Q: What does r²SCAN on HSE06 geometries give for substitutional Y on the Hf site adjacent to substitutional Ti on the Hf site in monoclinic HfO2 [P2_1/c] (spin-1/2 center with charge 0 and roughly C1 symmetry) (remark: a lower, rearranged state exists)?
A: The integrated spin density summed over all Hf sites is -0.03 electrons, the integrated spin density summed over all O sites is 1.04 electrons, the integrated spin density summed over all Ti sites is -0.02 electrons and the integrated spin density summed over all Y sites is 0.01 electrons.

Task: estimate the HSE06 result for Pt on Hf's site in HfZrO4 [Pc] (polar orthorhombic phase, Hf and Zr in alternate (001) planes, charge +1, spin 1/2, about C1 symmetry).
Answer: integrated spin density summed over all Hf sites 0.00 electrons, integrated spin density summed over all O sites 0.73 electrons, integrated spin density summed over all Pt sites 0.28 electrons and integrated spin density summed over all Zr sites -0.01 electrons